wurtzite GaN [P63mc], As on N's site next to As on N's site, charge +1, spin 1/2, about Cs symmetry, nucleus: Ga with 3 N at 1.92 Å and 1 As at 2.34 Å, 2.34 Å from the atom with the most spin, mean of 2 alike; PBEsol on HSE06 geometries; ⁶⁹Ga quadrupole coupling constant: 25.6 MHz; integrated spin magnetization in the atom's Voronoi volume: 0.065 electrons